First-principles data

ZnSc₂S₄ thiospinel by DFT-PBEsol -> lattice constant a 10.395 Å; vs observed: a = 10.483 Å (spinel)